Computed values

## bare TiN(100), C atom (in CO; bonded to O, and to Ti of the surface) of the adsorbed product of the step CCTBA → CO* + C11H10Co2O5* (CCTBA dissociates at its Co-C bond), coverage 0.86 per nm²
RPBE ΔSCF on r2SCAN+rVV10 geometries results
remark: its lab check passed, but had no case like this; the product may have lower forms
binding energy of the C 1s photoemission line (zero at the Fermi level, calibrated using one measured line): 285.71 eV

## β-Ga$_2$O$_3$ (010) surface without adsorbates, C atom (in C4H10Ga; bonded to 2 H, C and Ga; C-C 1.53 Å, C-Ga 1.96 Å) of reacted GaEt3 (split into C4H10Ga (on O) and C2H5 (on Ga)), surface coverage 0.73 nm⁻²
r2SCAN ΔSCF on r2SCAN+rVV10 geometries results
remark: its lab check passed, but had no case like this; the surface is metastable, as it has a lower form; other products may be lower
C 1s BE (vs. E$_{vac}$ of the adsorbate-free surface, one-point calibration to experiment): 289.60 eV

## W(110), with half a layer of O in threefold hollows (2×1), C atom (in C3H9Si; bonded to 3 H and Si; one of 3 alike) of reacted SiMe3Cl (split into C3H9Si (on O) and Cl (on W)), coverage 0.88 per nm²
RPBE ΔSCF on r2SCAN+rVV10 geometries results
remark: its lab check passed, but had no case like this; other products may be lower
binding energy of the C 1s photoemission line (zero at the Fermi level, calibrated using one measured line): 284.23 eV

## clean Cu$_2$O(111), C atom (in CH3O3S; bonded to 3 H and S) of reacted MeSO3H (split into CH3O3S (on Cu) and H (on O)), surface coverage 0.81 nm⁻²
r2SCAN ΔSCF on r2SCAN+rVV10 geometries results
remark: its lab check passed, but had no case like this; another termination may be more stable; the surface is metastable, as it has a lower form; includes a rearrangement of the slab; other products may be lower; less sure, as electrons probably drifted into a level that the hole pulls down
C 1s BE (vs. E$_{vac}$ of the adsorbate-free surface, one-point calibration to experiment): 290.92 eV

## (101) surface of α-cristobalite SiO$_2$ with a single-silanol density of 4.9 nm⁻², C atom (in a molecule with no bond to the surface; bonded to H, 2 C and Zr; one of 5 alike) of intact adsorbed ZrCp(NMe2)3, surface coverage 0.61 nm⁻²
HSE06 ΔSCF on r2SCAN+rVV10 geometries results
remark: its lab check passed, but had no case like this; at best metastable, as a reacted form is lower
C 1s BE (vs. E$_{vac}$ of the adsorbate-free surface, one-point calibration to experiment): 290.37 eV

## hydroxyl-covered monoclinic HfO$_2$(001) with a bridging OH density of 7.6 × 10¹⁴ cm⁻², C atom (bonded to O and 2 C; one of 2 alike) of intact adsorbed acetylacetone (enol), surface coverage 0.95 nm⁻²
HSE06 ΔSCF on r2SCAN+rVV10 geometries results
remark: its lab check passed, but had no case like this; at best metastable, as a reacted form is lower; less sure, as electrons probably drifted into a level that the hole pulls down
C 1s BE (vs. E$_{vac}$ of the adsorbate-free surface, one-point calibration to experiment): 292.78 eV

## Al(111) (clean surface), C atom (in C2H6Al; bonded to 3 H and Al; one of 2 alike) of the adsorbed product of the step AlHMe2 → AlMe2* + H*, surface coverage 0.91 nm⁻²
PBEsol ΔSCF on r2SCAN+rVV10 geometries results
remark: its lab check passed, but had no case like this; the product may have lower forms
binding energy of the C 1s photoemission line (zero at the Fermi level, calibrated using one measured line): 283.43 eV

## Ge(100)-(2×1), with one SH and one H on each dimer, and every SH on the same side of the row, C atom (in C2H5Zn; bonded to 3 H and C) of the adsorbed product of the step S-H* + ZnEt2 → S-ZnEt* + C2H6, coverage 0.78 per nm²
PBEsol ΔSCF on r2SCAN+rVV10 geometries results
remark: its lab check passed, but had no case like this; the product may have lower forms
C 1s BE (vs. E$_{vac}$ of the adsorbate-free surface, one-point calibration to experiment): 289.35 eV

## (001)-oriented anatase TiO$_2$ after surface hydroxylation (4.7 × 10¹⁴ terminal OH groups/cm²), C atom (in C4H12NSi; bonded to 3 H and C; one of 2 alike) of the adsorbed product of the step O-H* + SiH2(NEt2)2 → O-SiH2(NEt2)* + HNEt2, surface coverage 0.78 nm⁻²
HSE06 ΔSCF on r2SCAN+rVV10 geometries results
remark: its lab check passed, but had no case like this; the real surface's full reconstruction is left out; the product may have lower forms
C 1s BE (vs. E$_{vac}$ of the adsorbate-free surface, one-point calibration to experiment): 289.85 eV

## (0001)-oriented α-Al$_2$O$_3$ with its surface hydroxylated to 15.3 bridging OH per nm², C atom (in a molecule with no bond to the surface; bonded to H, 2 C and Co; one of 5 alike) of intact adsorbed CoCp(CO)2, surface coverage 0.73 nm⁻²
HSE06 ΔSCF on r2SCAN+rVV10 geometries results
remark: its lab check passed, but had no case like this
C 1s BE (vs. E$_{vac}$ of the adsorbate-free surface, one-point calibration to experiment): 289.98 eV

## β-Si$_3$N$_4$(0001) (6.0 NH$_2$/nm², 6.0 NH/nm²), C atom (in a molecule with no bond to the surface; bonded to 3 C and Hf; one of 2 alike) of intact adsorbed Hf(MeCp)2Me(OMe), surface coverage 0.67 nm⁻²
PBEsol ΔSCF on r2SCAN+rVV10 geometries results
remark: its lab check passed, but had no case like this
C 1s BE (vs. E$_{vac}$ of the adsorbate-free surface, one-point calibration to experiment): 289.08 eV

## Si(100)-(2×1) slab with one OH at the same end of every dimer in a row and one H at the opposite end, C atom (in a molecule with no bond to the surface; bonded to 3 H and N; one of 3 alike) of intact adsorbed NMe3, surface coverage 0.85 nm⁻²
HSE06 ΔSCF on r2SCAN+rVV10 geometries results
remark: the surface is metastable, as it has a lower form
C 1s BE (vs. E$_{vac}$ of the adsorbate-free surface, one-point calibration to experiment): 290.69 eV